Simulation summary

CoCl2(10-14) with one added CoCl2 unit, added Co atom (originally bonded to 4 Cl) carrying 2 NH3, 1.49 nm² cell by r2SCAN+rVV10 → Bader atomic charge of Co 1.23 e, total ligand charge from Bader analysis 0.21 e, displacement of the Co atom toward the vacuum 0.54 Å, d_min(Co–surface) 2.36 Å, number of remaining Co–surface bonds 3